{"compound": "monoclinic RbCuFe2Br8", "space_group": "No. 12", "method": "DFT-HSE06", "max abs(m) in Fe atomic spheres [μB]": 3.91, "max abs(m) in Br atomic spheres [μB]": 0.12}
{"compound": "monoclinic manganese(IV) fluoride", "space_group": "No. 14", "method": "DFT-HSE06", "max abs(m) in Mn atomic spheres [μB]": 2.40}
{"compound": "monoclinic CaCe(CO3)2F", "space_group": "No. 15", "method": "DFT-HSE06", "max abs(m) in Ce atomic spheres [μB]": 0.95}
{"compound": "K3Hg2PtO6", "space_group": "C2/m", "method": "DFT-HSE06", "max abs(m) in Pt atomic spheres [μB]": 0.29, "max abs(m) in O atomic spheres [μB]": 0.11}
{"compound": "triclinic Sr2Cr2O7", "space_group": "No. 2", "method": "DFT-HSE06", "max abs(m) in Cr atomic spheres [μB]": 0.77}
{"compound": "orthorhombic EuNiB3O7", "space_group": "No. 67", "method": "DFT-HSE06", "max abs(m) in Eu atomic spheres [μB]": 5.98, "max abs(m) in Ni atomic spheres [μB]": 1.68}
{"compound": "Cs2Pd2RhS4", "space_group": "Fmmm", "method": "DFT-HSE06", "max abs(m) in Rh atomic spheres [μB]": 0.70}
{"compound": "orthorhombic BaPr2NiO5", "space_group": "No. 71", "method": "DFT-HSE06", "remark": "4f moments left out", "max abs(m) in Ni atomic spheres [μB]": 1.64}
{"compound": "BaAg2F5", "space_group": "C2/m", "method": "DFT-HSE06", "max abs(m) in Ag atomic spheres [μB]": 0.29}
{"compound": "monoclinic NiI3", "space_group": "No. 12", "method": "DFT-HSE06", "max abs(m) in Ni atomic spheres [μB]": 1.49}
{"compound": "rhombohedral Ba2SrCo2O6", "space_group": "No. 166", "method": "DFT-HSE06", "max abs(m) in Co atomic spheres [μB]": 2.77, "max abs(m) in O atomic spheres [μB]": 0.29}
{"compound": "monoclinic Sm5Nb2O12", "space_group": "No. 12", "method": "DFT-HSE06", "remark": "4f moments left out", "max abs(m) in Nb atomic spheres [μB]": 0.20}